DFT results

Crystal, Symmetry, System, Functional, Remark, Result, experimental value
BeSiP₂, P4̄m2, -, DFT (r2SCAN), -, formation energy from the elements -0.4 eV per atom, -
Rb₄Cs₂O, I4₁/acd, "wavelength: 633, thickness: 10", "PBEsol, from the optical spectrum", -, intraband plasma energy ħω_p 2.12 eV, -
PtGe₂O₆, P4₂/mnm, -, "r²SCAN, quasi-harmonic to first order", -, r2SCAN-calculated average linear thermal expansivity at T = 300 K 4.4 ppm/°C; r2SCAN average linear TEC in the range 300–1000 K 6.0 ppm/°C; r2SCAN Grüneisen parameter γ at 300 K 1.13; thermal pressure coefficient αK_T at 300 K calculated with r²SCAN 3.27 MPa/K, -
Sc2Ga3O6H(OH), P2/m, -, hybrid DFT (HSE06), -, theoretical band-gap energy 4.3 eV, -
ZnMgO₂, Pna2₁, temperature: 300, Boltzmann equation in r²SCAN, -, "κ_l,avg (300 K, phonon BTE, r2SCAN) 25.66 W/(m K); κ_lat along the lowest-conductivity axis (T = 300 K, r²SCAN) 24.1 W/(m K); ratio of κ_L in the most conductive direction to that in the least conductive at 300 K (Boltzmann transport, r²SCAN) 1.19; r2SCAN Boltzmann-equation mean phonon linewidth relative to frequency at 300 K 0.86 %; relative coherence contribution to the lattice thermal conductivity at 300 K (BTE, r2SCAN) 0.99 %", -
Sc₂Mg₂LiAsS₄, C2/m, -, r²SCAN+rVV10, -, shear modulus 50 GPa; modulus of elasticity in tension 122 GPa, -
HgZnTe2, Pna21, -, r²SCAN+rVV10, -, "max. principal κ_L (300 K, BTE, r2SCAN) 0.98 W/(m K)", -
Ni₃MnTi₂Sb₃, Imm2, -, DFT (r2SCAN), -, density 7.41 g cm⁻³; energy relative to competing phases 11 meV atom⁻¹; cohesive energy per atom 4.34 eV per atom; D(E_F) 0.54 per eV per atom, -
B2P2H7F3, P1, -, r²SCAN+rVV10, -, formation energy from the elements -1.0 eV per atom, -
MoSCl, F4̄3m, temperature: 300, Boltzmann equation in r²SCAN+rVV10, -, "mean phonon thermal conductivity κ_ph at 300 K calculated using r2SCAN with van der Waals corrections 7.8 W/(m K); minimum principal component of κ_ph(300 K) from the BTE at the r²SCAN level 7.80 W/(m K); ratio of κ_L in the most conductive direction to that in the least conductive at 300 K (Boltzmann transport, r²SCAN) 1.00; r2SCAN Boltzmann-equation mean phonon linewidth relative to frequency at 300 K 0.50 %; relative coherence contribution to the lattice thermal conductivity at 300 K (BTE, r2SCAN) 1.00 %", -
NbW3, Pm-3n, (321) surface, DFT (r2SCAN), -, surface energy σ 3.3 J/m², -
SnCu₂RaTe₄, P3₁21, "temperature: 600, bands: hse06, carriers: electrons, doping: 19", r²SCAN's bands fitted to HSE06's (with spin-orbit coupling), -, HSE06+SOC band gap of the bands used 0.76 eV, -
MnW₂, I4/mmm, -, DFT (r2SCAN), -, theoretical band-gap energy 0.0 eV, -
(011̄2) NaGeN surface, R3m, -, r²SCAN+rVV10, may be polar, surface energy σ 1.2 J/m², -
Ge₄Se, Immm, -, hybrid DFT (HSE06), -, V/N 25 A^3/atom, -
(301) Sn₂Cs₂S₃ surface, I2₁3, -, DFT (r2SCAN), perhaps lowered by a distortion, surface energy σ 0.3 J/m², -
Ti₄N₃, Cmmm, -, DFT (r2SCAN), -, formation energy from the elements -1.8 eV per atom, -
AuMg₂LiAs₂, I4̄2d, -, hybrid DFT (HSE06), -, formation energy from the elements -0.6 eV per atom, -
LiCuMn5Te8, P-42m, -, DFT (r2SCAN), -, magnetic moment per atom 1.4 μ_B/atom, -
Ga₂Tc₄Nb₃, I4/mmm, -, DFT (r2SCAN), -, V/N 15 A^3/atom, -
NaSi₂, P3̄m1, -, optB86b-vdW, -, formation energy from the elements 0.1 eV per atom, -
KMgSb, P4/nmm, (001) surface, r²SCAN+rVV10, -, surface energy σ 0.2 J/m², -
Pb₃Sb₄O₉, R3̄m, -, hybrid DFT (HSE06), -, magnetic moment per atom 0.0 μ_B/atom, -
MgSiN2, Pmc21, -, DFT (r2SCAN), -, density 3.16 g cm⁻³; energy relative to competing phases 73 meV atom⁻¹; cohesive energy per atom 5.28 eV per atom, "MgSiN2 (Pna21): density 3140 kg/m³ (ceramic, 300 K)"
TiCaO₃, R3̄, -, DFT (r2SCAN), -, theoretical minimum direct band gap 4.15 eV, "TiCaO3 (orthorhombic perovskite, Pnma): smallest direct gap 3.5 eV (Gamma-Gamma, approximate)"
Ca2ScIn2GaO8, P21/m, -, hybrid DFT (HSE06), -, theoretical minimum direct band gap 4.57 eV; energy relative to competing phases 26 meV atom⁻¹, -
IO₂F, Pca2₁, -, hybrid DFT (HSE06), -, theoretical minimum direct band gap 4.61 eV; theoretical band gap with SOC 4.41 eV, -
HfCdN₂, R3̄m, -, r²SCANh, -, theoretical band-gap energy 2.8 eV, -
rhombohedral Cr₂S₃, R3̄, -, DFT (r2SCAN), -, density 3.86 g cm⁻³; energy relative to competing phases -53 meV atom⁻¹; cohesive energy per atom 4.20 eV per atom, density 3.77 g/cm³ (rhombohedral); Cr2S3 (phase not stated): cohesive energy 4.05 eV per atom (heats of formation)
W2Si3As3Se4, P-6, -, hybrid DFT (HSE06), -, theoretical band-gap energy 1.3 eV, -
SrHf3S6, C2/m, (10-1) surface, r²SCAN+rVV10, -, surface energy σ 0.6 J/m², -
VNb₃O₅, P1̄, "double counting: following, bands: r2scan, kelvin: 600, wavelength: 633", "r²SCAN+DMFT at 600 K with no U on the anions, paramagnetic, at long wavelengths", -, zero-frequency electronic refractive index n(0) within DMFT 3.35, -